Computed values

According to GGA-PBEsol, Hf$_{4}$FeZn intermetallic (P4/mmm) has a lowest zone-center optical phonon frequency (negative if imaginary) of 56.91 cm⁻¹. At the PET-OMat-S+D3(BJ) (machine-learned potential) level, Ba$_{4}$Au$_{2}$AsP (P2/m) shows a lowest zone-center optical phonon frequency (negative if imaginary) of 25.58 cm⁻¹. At the MACE-MPA-0 (machine-learned potential) level, LaLuH$_{2}$O$_{2}$S$_{2}$ (Pm) shows a lowest zone-center optical phonon frequency (negative if imaginary) of 63.19 cm⁻¹. According to PET-OMat-S (machine-learned potential), NaAlSi (sodium aluminum silicide) (P4/nmm) ((001) in-plane biaxial strain of -1%) has a lowest zone-center optical phonon frequency (negative if imaginary) of 118.9 cm⁻¹.